The H interstitial (H_i) in w-boron nitride was studied in the study of a defect in DD-RSH-CAM (with r2SCAN's lattice and size correction), where its defect's donor level by DD-RSH-CAM, below the conduction-band bottom equals 3.17 eV, its defect's acceptor level by DD-RSH-CAM, above the valence-band top equals 4.21 eV, its defect's deepest level by DD-RSH-CAM, from the nearer band edge equals 3.17 eV and its formation energy of interstitial H⁺ at the valence-band top, from H2 gas, by DD-RSH-CAM equals 1.67 eV. Within the study of a defect in DD-RSH-CAM (with r2SCAN's lattice and size correction), interstitial H in TiSi5O12 (space group C2) is found to have a defect's donor level by DD-RSH-CAM, below the conduction-band bottom of 4.66 eV, a defect's acceptor level by DD-RSH-CAM, above the valence-band top of 8.23 eV and a defect's deepest level by DD-RSH-CAM, from the nearer band edge of 4.66 eV. Within the study of a defect in DD-RSH-CAM (with r2SCAN+rVV10's lattice and size correction), a S monovacancy (VS) in CdAg2GeS4 (space group I-4) is found to have a defect's donor level by DD-RSH-CAM, below the conduction-band bottom of 1.72 eV, a defect's acceptor level by DD-RSH-CAM, above the valence-band top of 2.24 eV and a distance of the anion vacancy's deepest level from a band edge, by DD-RSH-CAM of 0.88 eV. N on O's site in ZrSnO3 (space group P21/c) was studied in the study of a defect in DD-RSH-CAM (with r2SCAN+rVV10's lattice and size correction), where its defect's donor level by DD-RSH-CAM, below the conduction-band bottom equals 2.91 eV, its defect's acceptor level by DD-RSH-CAM, above the valence-band top equals 0.69 eV and its defect's deepest level by DD-RSH-CAM, from the nearer band edge equals 0.69 eV. Within the study of a defect in DD-RSH-CAM (with r2SCAN+rVV10's lattice and size correction), C on the N site (CN) in AlGa3N4 (space group Cmc2_1) is found to have a defect's donor level by DD-RSH-CAM, below the conduction-band bottom of 3.51 eV, a defect's acceptor level by DD-RSH-CAM, above the valence-band top of 1.52 eV and a defect's deepest level by DD-RSH-CAM, from the nearer band edge of 1.52 eV. Within a hydrogen-like model (on r2SCAN's band mass), a N monovacancy (VN) in SnGa2ZnN4 (space group Pc) (remark: a hydrogen-like estimate) is found to have a defect's donor level by DD-RSH-CAM, below the conduction-band bottom of 0.02 eV and a defect's deepest level by DD-RSH-CAM, from the nearer band edge of 0.02 eV. Cu on the Zn site (CuZn) in Zn2MgCs2Te4 (space group Ibam) was studied in the study of a defect in DD-RSH-CAM (with r2SCAN's lattice and size correction), where its defect's donor level by DD-RSH-CAM, below the conduction-band bottom equals 3.56 eV, its defect's acceptor level by DD-RSH-CAM, above the valence-band top equals 1.48 eV and its defect's deepest level by DD-RSH-CAM, from the nearer band edge equals 1.48 eV. The H interstitial (H_i) in SnCa2Ba2Te5 (space group C2) was studied in the study of a defect in DD-RSH-CAM (with r2SCAN's lattice and size correction), where its defect's donor level by DD-RSH-CAM, below the conduction-band bottom equals 1.36 eV, its defect's acceptor level by DD-RSH-CAM, above the valence-band top equals 1.02 eV, its defect's deepest level by DD-RSH-CAM, from the nearer band edge equals 1.02 eV and its formation energy of interstitial H⁺ at the valence-band top, from H2 gas, by DD-RSH-CAM equals 0.71 eV. Within the study of a defect in DD-RSH-CAM (with r2SCAN's lattice and size correction), the H interstitial (H_i) in CdLi2GeO4 (space group Pc) is found to have a defect's donor level by DD-RSH-CAM, below the conduction-band bottom of 0.68 eV, a defect's acceptor level by DD-RSH-CAM, above the valence-band top of 5.57 eV, a defect's deepest level by DD-RSH-CAM, from the nearer band edge of 0.68 eV and a formation energy of interstitial H⁺ at the valence-band top, from H2 gas, by DD-RSH-CAM of -3.60 eV. Within the study of a defect in DD-RSH-CAM (on r2SCAN+rVV10's structures), I vacancy in K2Cd2AsI3 (space group P-4m2) is found to have a defect's donor level by DD-RSH-CAM, below the conduction-band bottom of 0.80 eV, a defect's acceptor level by DD-RSH-CAM, above the valence-band top of 1.75 eV and a distance of the anion vacancy's deepest level from a band edge, by DD-RSH-CAM of 0.80 eV. Within the study of a defect in DD-RSH-CAM (with r2SCAN's lattice and size correction), interstitial H in KBa5Po(BO3)3 (space group I4/mcm) is found to have a defect's donor level by DD-RSH-CAM, below the conduction-band bottom of 2.10 eV, a defect's acceptor level by DD-RSH-CAM, above the valence-band top of 0.53 eV, a defect's deepest level by DD-RSH-CAM, from the nearer band edge of 0.53 eV and a formation energy of interstitial H⁺ at the valence-band top, from H2 gas, by DD-RSH-CAM of 0.75 eV. Within the study of a defect in DD-RSH-CAM (on r2SCAN's structures), a N monovacancy (VN) in Al34N36H6 (space group Cm) is found to have a defect's donor level by DD-RSH-CAM, below the conduction-band bottom of 1.97 eV, a defect's acceptor level by DD-RSH-CAM, above the valence-band top of 3.91 eV and a defect's deepest level by DD-RSH-CAM, from the nearer band edge of 2.08 eV. An O monovacancy (VO) in ZnHgO2 (space group R-3m) was studied in the study of a defect in DD-RSH-CAM (with r2SCAN+rVV10's lattice and size correction), where its defect's donor level by DD-RSH-CAM, below the conduction-band bottom equals 1.47 eV and its distance of the anion vacancy's deepest level from a band edge, by DD-RSH-CAM equals 1.47 eV.